Calculated properties

Compound	Space group	Method	Remark	Net magnetic moment [μB per atom]
H-LaBO₃	-	r2SCAN meta-GGA	-	0.00
Ca3AgHgN3	I4mm	r2SCAN+rVV10	-	0.00
Ca₂AuBi	P2₁/m	r2SCAN meta-GGA	-	0.00
Cu3TiTa3O11	C2	r2SCAN meta-GGA	-	0.00
IrSbTe	P213	r2SCAN+D4	-	0.00
β-Ga₂Se₃	-	r2SCAN+rVV10	-	0.00
Mg₂PbN	R-3m	r2SCAN meta-GGA	-	0.00
YTiRuO₆	Pna2₁	r2SCAN meta-GGA	-	0.00
V₃WS₆	P6₃22	r2SCAN+rVV10	-	0.00
KCa₃N₁₂	P6/mmm	GGA-PBEsol	-	0.00
YAuO₂	P2/c	r2SCAN meta-GGA	-	0.00
NbMoO₄	P-42₁m	r2SCAN+U	-	0.00
HgZn₂Sb₃	P2₁/c	r2SCAN meta-GGA	-	0.00
tetragonal Na₃PS₄	P-42₁c	r2SCAN+rVV10	-	0.00
ScAsS	Pnma	r2SCAN meta-GGA	-	0.00
Li₂HgSiO₄	I-42m	r2SCAN meta-GGA	-	0.00
LiCa₂NiH₆	Fm-3m	r2SCAN meta-GGA	-	0.00
LaZnSb2	P21/c	optB86b-vdW	-	0.00
Re₂SiO₆	P-31m	r2SCAN meta-GGA	-	0.00
MgZnGa	P6₃mc	r2SCAN meta-GGA	-	0.00
K₂CdSn	Cmcm	r2SCAN meta-GGA	-	0.00
K₃Ba₂N	P-3m1	r2SCAN meta-GGA	-	0.00
Co₁₅Al₁₃	R-3	r2SCAN meta-GGA	the magnetic order is undecided	0.00
Mg₂AuIn	P4/mmm	r2SCAN meta-GGA	-	0.00